{"formula": "Hf2TiC2N", "sg": "P-3m1", "xc": "PBEsol", "formation energy [eV/atom]": -1.30}
{"formula": "tetragonal B2AlP2Sb", "sg": "I-4m2, #119", "xc": "PBEsol", "formation energy [eV/atom]": -0.01}
{"formula": "trigonal barium digermanide", "sg": "P-3m1, #164", "xc": "r2SCAN+D3(BJ)", "formation energy [eV/atom]": -0.62}
{"formula": "tetragonal BaCu2O2", "sg": "I4/mmm, #139", "xc": "r2SCAN", "remark": "doubtful", "formation energy [eV/atom]": -1.16}
{"formula": "rhombohedral AlTiCN", "sg": "R3m, #160", "xc": "revTPSS", "remark": "doubtful: it includes the strain energy of another functional's geometry", "formation energy [eV/atom]": -0.93}
{"formula": "trigonal TaTiMo", "sg": "P3m1, #156", "xc": "optB88-vdW", "formation energy [eV/atom]": -0.11}
{"formula": "ZrVWC2", "sg": "R3m", "xc": "r2SCAN", "formation energy [eV/atom]": -0.47}
{"formula": "rhombohedral Mg2Ni3N", "sg": "R-3m, #166", "xc": "r2SCAN", "formation energy [eV/atom]": 0.18}
{"formula": "tetragonal TiMoC", "sg": "I4_1md, #109", "xc": "PET-OMat-S (machine-learned potential)", "formation energy [eV/atom]": -0.42}
{"formula": "TiNbN2", "sg": "P-6m2", "xc": "rSCAN", "formation energy [eV/atom]": -1.52}
{"formula": "trigonal ZrTi2N3", "sg": "P-3m1, #164", "xc": "PBE", "remark": "doubtful: it includes the strain energy of another functional's geometry", "formation energy [eV/atom]": -1.77}
{"formula": "orthorhombic osmium diboride", "sg": "Pmmn, #59", "xc": "r2SCAN", "formation energy [eV/atom]": -0.23}
{"formula": "tetragonal Ti2VCN2", "sg": "I4mm, #107", "xc": "r2SCAN", "formation energy [eV/atom]": -1.42}
{"formula": "trigonal ZrNbN", "sg": "P3m1, #156", "xc": "LDA", "formation energy [eV/atom]": -1.44}
{"formula": "tetragonal Nb4CN3", "sg": "P4/mmm, #123", "xc": "WC", "formation energy [eV/atom]": -1.05}
{"formula": "Ta2VB6", "sg": "R-3m", "xc": "r2SCAN", "formation energy [eV/atom]": -0.68}